Computed values

Q: What does r²SCAN+U give for Ni2O3 in C2/m (remark: the magnetic order is undecided)?
A: The net spin moment is 0.0 Bohr magnetons per atom.

Q: What does r²SCAN+rVV10 give for Zn2In2Se5 in P3m1?
A: The net spin moment is 0.0 Bohr magnetons per atom.

Q: What does r2SCAN give for Cr5Ge in C2/c?
A: The net spin moment is 0.0 Bohr magnetons per atom.

Q: What does r2SCAN give for beta-copper aluminum dioxide?
A: The net spin moment is 0.0 Bohr magnetons per atom.